Experimentally, unstrained ZnSnP2 (chalcopyrite, I-42d) has a Debye temperature of 352 K. PET-OMAD-S (machine-learned potential) predicts that ZnSnP2 in I-42d (on the lattice of ZnSnAs2) has an elastic constant C44 of 41.41 GPa, a Poisson's ratio (Hill average) of 0.174, a longitudinal speed of sound in a polycrystal of 4.540 km/s, a transverse speed of sound in a polycrystal of 2.851 km/s and an elastic Debye temperature of 319.3 K.

Experimentally, CdGa2S4 (phase not stated) has a Debye temperature of 394 K (100 K, calorimetric, effective value from heat capacity at the stated temperature). PET-OMAD-S (machine-learned potential) gives defect chalcopyrite cadmium thiogallate an elastic constant C44 of 32.28 GPa, a Poisson's ratio (Hill average) of 0.262, a longitudinal speed of sound in a polycrystal of 4.147 km/s, a transverse speed of sound in a polycrystal of 2.354 km/s and an elastic Debye temperature of 277.2 K.

PET-OMAD-S (machine-learned potential) gives CdZnO2 in P-4m2 an elastic constant C44 of 36.98 GPa, a Poisson's ratio (Hill average) of 0.399, a longitudinal speed of sound in a polycrystal of 4.983 km/s, a transverse speed of sound in a polycrystal of 2.041 km/s and an elastic Debye temperature of 286.8 K.

PET-OMAD-S (machine-learned potential) gives MgPt in P-6m2 an elastic constant C44 of 50.46 GPa, a Poisson's ratio (Hill average) of 0.397, a longitudinal speed of sound in a polycrystal of 3.687 km/s, a transverse speed of sound in a polycrystal of 1.522 km/s and an elastic Debye temperature of 203.8 K.

In the lab, PbMoO4 (I41/a) shows a C44 of 26.4 GPa (single crystal, 293 K), a Poisson's ratio of 0.342 (298 K, Hill average from single-crystal elastic constants, ultrasonic pulse), a longitudinal speed of sound of 3630 m/s, a transverse speed of sound of 1.899 km/s (298 K, Hill average from single-crystal elastic constants, ultrasonic pulse) and a Debye temperature of 190 K (scheelite, from elastic constants). PET-OMAD-S (machine-learned potential) predicts that wulfenite (lead molybdate) in I41/a has an elastic constant C44 of 23.86 GPa, a highest zone-centre vibration of the computed cell of 848.4 cm⁻¹, a Poisson's ratio (Hill average) of 0.342, a longitudinal speed of sound in a polycrystal of 3.859 km/s, a transverse speed of sound in a polycrystal of 1.889 km/s and an elastic Debye temperature of 257.7 K.

Experiment gives MoB2 (phase not stated) at ambient pressure a Debye temperature of 534 K (calorimetric, low temperature, acoustic modes only convention, low-temperature heat capacity). PET-OMAD-S (machine-learned potential) predicts that alpha-molybdenum diboride in P6/mmm (P = 20 GPa) has an elastic constant C44 of 213.4 GPa, a Poisson's ratio (Hill average) of 0.257, a longitudinal speed of sound in a polycrystal of 9.036 km/s, a transverse speed of sound in a polycrystal of 5.168 km/s and an elastic Debye temperature of 853.0 K.

PET-OMat-S (machine-learned potential) gives NbRuN in P4/nmm an elastic constant C44 of 131.7 GPa, a Poisson's ratio (Hill average) of 0.269, a longitudinal speed of sound in a polycrystal of 7.094 km/s, a transverse speed of sound in a polycrystal of 3.986 km/s and an elastic Debye temperature of 572.5 K.

PET-MAD-S 1.6 (machine-learned potential) predicts that Nb4Si2CN in P-3m1 has an elastic constant C44 of 181.1 GPa, a Poisson's ratio (Hill average) of 0.284, a longitudinal speed of sound in a polycrystal of 7.152 km/s, a transverse speed of sound in a polycrystal of 3.928 km/s and an elastic Debye temperature of 543.8 K.

GGA-PBEsol predicts that B1 rubidium hydride has an elastic constant C44 of 7.66 GPa, a Poisson's ratio (Hill average) of 0.206, a longitudinal speed of sound in a polycrystal of 2.993 km/s, a transverse speed of sound in a polycrystal of 1.821 km/s and an elastic Debye temperature of 202.1 K.

SevenNet-0 (machine-learned potential) gives AuCuSn2 in P-3m1 an elastic constant C44 of 19.19 GPa, a Poisson's ratio (Hill average) of 0.409, a longitudinal speed of sound in a polycrystal of 3.123 km/s, a transverse speed of sound in a polycrystal of 1.224 km/s and an elastic Debye temperature of 149.0 K.

PET-MAD-S 1.6 (machine-learned potential) predicts that PdCuSnSb in P3m1 has an elastic constant C44 of 40.42 GPa, a Poisson's ratio (Hill average) of 0.340, a longitudinal speed of sound in a polycrystal of 3.873 km/s, a transverse speed of sound in a polycrystal of 1.907 km/s and an elastic Debye temperature of 236.0 K.

SevenNet-0 (machine-learned potential) gives TiAgCuAl in P4mm (remark: doubtful: it relaxed to a cell whose proportions differ from the given one's by over 8%) an elastic constant C44 of 70.31 GPa, a Poisson's ratio (Hill average) of 0.368, a longitudinal speed of sound in a polycrystal of 5.090 km/s, a transverse speed of sound in a polycrystal of 2.329 km/s and an elastic Debye temperature of 317.8 K.